First-principles data

1. Ti2NbC (space group C2/m): r2SCAN one-dimensional rms displacement of Ti atoms at 0 K 0.039 Å, one-dimensional rms displacement of Nb atoms at 0 K 0.041 Å, one-dimensional rms displacement of C atoms at 0 K 0.052 Å
2. ScPtSi (space group Pnma): r2SCAN one-dimensional rms displacement of Sc atoms at 0 K 0.045 Å, one-dimensional rms displacement of Pt atoms at 0 K 0.030 Å, one-dimensional rms displacement of Si atoms at 0 K 0.048 Å
3. YRhSi (space group Pnma): r2SCAN one-dimensional rms displacement of Y atoms at 0 K 0.038 Å, one-dimensional rms displacement of Rh atoms at 0 K 0.036 Å, one-dimensional rms displacement of Si atoms at 0 K 0.049 Å
4. Rb2Ni2TeO6 (space group C2/m): r²SCAN+U one-dimensional rms displacement of Rb atoms at 0 K 0.049 Å, one-dimensional rms displacement of Ni atoms at 0 K 0.040 Å, one-dimensional rms displacement of Te atoms at 0 K 0.029 Å, one-dimensional rms displacement of O atoms at 0 K 0.054 Å
5. MgNiTi2O6 (space group R3): r²SCAN+U one-dimensional rms displacement of Mg atoms at 0 K 0.050 Å, one-dimensional rms displacement of Ni atoms at 0 K 0.039 Å, one-dimensional rms displacement of Ti atoms at 0 K 0.038 Å, one-dimensional rms displacement of O atoms at 0 K 0.052 Å
6. CrVMoO7 (space group P-1): r²SCAN+U one-dimensional rms displacement of Cr atoms at 0 K 0.038 Å, one-dimensional rms displacement of V atoms at 0 K 0.037 Å, one-dimensional rms displacement of Mo atoms at 0 K 0.036 Å, one-dimensional rms displacement of O atoms at 0 K 0.064 Å
7. FeSi (space group Pm-3m): r2SCAN one-dimensional rms displacement of Fe atoms at 0 K 0.035 Å, one-dimensional rms displacement of Si atoms at 0 K 0.043 Å
8. SrZnSn (space group P63/mmc): r2SCAN one-dimensional rms displacement of Sr atoms at 0 K 0.046 Å, one-dimensional rms displacement of Zn atoms at 0 K 0.050 Å, one-dimensional rms displacement of Sn atoms at 0 K 0.040 Å
9. chalcopyrite ZnSnP2: r2SCAN one-dimensional rms displacement of Zn atoms at 0 K 0.047 Å, one-dimensional rms displacement of Sn atoms at 0 K 0.037 Å, one-dimensional rms displacement of P atoms at 0 K 0.048 Å
10. Ca2InTaO6 (space group P21/c): r2SCAN one-dimensional rms displacement of Ca atoms at 0 K 0.049 Å, one-dimensional rms displacement of In atoms at 0 K 0.031 Å, one-dimensional rms displacement of Ta atoms at 0 K 0.027 Å, one-dimensional rms displacement of O atoms at 0 K 0.057 Å
11. ordered Sr0.5Ca0.5O2 (space group C2): r2SCAN one-dimensional rms displacement of Sr atoms at 0 K 0.039 Å, one-dimensional rms displacement of Ca atoms at 0 K 0.047 Å, one-dimensional rms displacement of O atoms at 0 K 0.062 Å
12. SrCaZnAs2 (space group Cmc21): r²SCAN+rVV10 one-dimensional rms displacement of Sr atoms at 0 K 0.046 Å, one-dimensional rms displacement of Ca atoms at 0 K 0.050 Å, one-dimensional rms displacement of Zn atoms at 0 K 0.048 Å, one-dimensional rms displacement of As atoms at 0 K 0.042 Å
13. YAlTeO6 (space group P-31c): r2SCAN one-dimensional rms displacement of Y atoms at 0 K 0.036 Å, one-dimensional rms displacement of Al atoms at 0 K 0.043 Å, one-dimensional rms displacement of Te atoms at 0 K 0.028 Å, one-dimensional rms displacement of O atoms at 0 K 0.052 Å
14. Sr3N2 (space group R-3): r2SCAN one-dimensional rms displacement of Sr atoms at 0 K 0.042 Å, one-dimensional rms displacement of N atoms at 0 K 0.068 Å
15. Ho2Zn(SO4)2(TeO3)2 (space group P-1): r2SCAN one-dimensional rms displacement of Ho atoms at 0 K 0.032 Å, one-dimensional rms displacement of Zn atoms at 0 K 0.043 Å, one-dimensional rms displacement of Te atoms at 0 K 0.034 Å, one-dimensional rms displacement of S atoms at 0 K 0.042 Å, one-dimensional rms displacement of O atoms at 0 K 0.061 Å
16. B2SeS2 (space group I41md): r2SCAN one-dimensional rms displacement of B atoms at 0 K 0.056 Å, one-dimensional rms displacement of Se atoms at 0 K 0.042 Å, one-dimensional rms displacement of S atoms at 0 K 0.044 Å
17. cubic GdNiSb: r2SCAN one-dimensional rms displacement of Gd atoms at 0 K 0.032 Å, one-dimensional rms displacement of Ni atoms at 0 K 0.046 Å, one-dimensional rms displacement of Sb atoms at 0 K 0.034 Å
18. Sr2InAlO5 (space group Cmc21): r2SCAN one-dimensional rms displacement of Sr atoms at 0 K 0.040 Å, one-dimensional rms displacement of In atoms at 0 K 0.034 Å, one-dimensional rms displacement of Al atoms at 0 K 0.045 Å, one-dimensional rms displacement of O atoms at 0 K 0.056 Å
19. Na2Fe2OSe2 (space group I4/mmm): r2SCAN one-dimensional rms displacement of Na atoms at 0 K 0.069 Å, one-dimensional rms displacement of Fe atoms at 0 K 0.049 Å, one-dimensional rms displacement of O atoms at 0 K 0.059 Å, one-dimensional rms displacement of Se atoms at 0 K 0.043 Å
20. ordered Mg2Ge0.5Si0.5 (space group P4/mmm): r2SCAN one-dimensional rms displacement of Mg atoms at 0 K 0.060 Å, one-dimensional rms displacement of Ge atoms at 0 K 0.042 Å, one-dimensional rms displacement of Si atoms at 0 K 0.052 Å
21. Sm4N2S3 (space group C2/m): r2SCAN one-dimensional rms displacement of Sm atoms at 0 K 0.033 Å, one-dimensional rms displacement of N atoms at 0 K 0.055 Å, one-dimensional rms displacement of S atoms at 0 K 0.052 Å
22. CsLi2(OH)3 (space group P21/m): r2SCAN one-dimensional rms displacement of Cs atoms at 0 K 0.047 Å, one-dimensional rms displacement of Li atoms at 0 K 0.084 Å, one-dimensional rms displacement of O atoms at 0 K 0.073 Å, one-dimensional rms displacement of H atoms at 0 K 0.147 Å
23. La2Cu2O2TeS (space group P4mm): r2SCAN one-dimensional rms displacement of La atoms at 0 K 0.034 Å, one-dimensional rms displacement of Cu atoms at 0 K 0.060 Å, one-dimensional rms displacement of O atoms at 0 K 0.057 Å, one-dimensional rms displacement of Te atoms at 0 K 0.039 Å, one-dimensional rms displacement of S atoms at 0 K 0.055 Å
24. Cs2UO2Se2 (space group C2/m): r²SCAN+rVV10 one-dimensional rms displacement of Cs atoms at 0 K 0.047 Å, one-dimensional rms displacement of U atoms at 0 K 0.032 Å, one-dimensional rms displacement of O atoms at 0 K 0.066 Å, one-dimensional rms displacement of Se atoms at 0 K 0.048 Å